DFT results

| formula | case | theory | remark | Si-H distance at the transition state (a bond that the reaction forms) [Å] | scissile Si–H bond length in the transition structure [Å] | TS bond distance of the Si–Si bond cleaved in the reaction [Å] |
|---|---|---|---|---|---|---|
| Si0.5Ge0.5(100)-(2×1), with one H on each dimer atom | etch step (*Si)SiH3 → *SiH + SiH2(g) (SiH2 leaving; once the site has reacted with 2 H2), at the Si that starts bonded to H at 1.48, H at 1.48, H at 1.49 and Si at 2.35 Å, whose 1.48 Å bond breaks, whose 2.35 Å bond breaks, 1.22 nm² cell | r2SCAN+rVV10 | one random arrangement of the alloy; the saddle covers only part of the step | 1.72 | 1.68 | 2.40 |